First-principles data

triclinic zirconium titanium nitride Zr₃Ti₃N (P1, no. 1); GGA-PBEsol; DOS within ~0.2 eV of E_F 1.102 states/eV per atom
monoclinic Co-Ni compound CoNi₅ (P2/m, no. 10), under biaxial strain of +1.5% in the (100) plane; PBEsol+SOC; DOS within ~0.2 eV of E_F 1.420 states/eV per atom; largest atomic spin magnetic moment 1.705 Bohr magnetons; maximum absolute local orbital moment 0.074 Bohr magnetons